{"formula": "a-HfO2/a-SiO2 stack", "case": "Hf atom (bonded to 2 H at 1.88 to 1.92 Å and 5 O at 2.01 to 2.33 Å; bonded to the added H; 1.4 Å into the amorphous HfO2 from the interface) at an O vacancy with added 2 H (charge -2; 1.1 Å into the amorphous HfO2 from the interface) in a stack", "xc": "r2SCAN ΔSCF on HSE06 geometries", "remark": "atoms' shifts narrowly missed their lab check; one small model of the interface; the frozen core made Hf's shifts 21% too large in test molecules", "change in the same atom's Hf 4f binding energy on introducing the defect [eV]": -1.47}
{"formula": "HfO2/SiO2 gate stack on Si(110)", "case": "Hf atom (bonded to 5 O at 1.87 to 2.10 Å; 3.6 Å from the defect's centre; 4.0 Å into the amorphous HfO2 from the SiO2/HfO2 interface nearest the channel's lower face) at interstitial H (charge +1; 2.4 Å into the amorphous HfO2 from the SiO2/HfO2 interface nearest the channel's lower face) in a stack", "xc": "r2SCAN ΔSCF on HSE06 geometries", "remark": "atoms' shifts narrowly missed their lab check; one small model of the interface; without the defect, a final state kept from drawing electrons into an empty level; a final state kept from drawing electrons into an empty level; the frozen core made Hf's shifts 21% too large in test molecules", "change in the same atom's Hf 4f binding energy on introducing the defect [eV]": 0.06}